{"compound": "hexagonal WC", "method": "LAK", "density of electronic states g(E) within roughly 0.2 eV on either side of the Fermi level [states/eV per atom]": 0.117}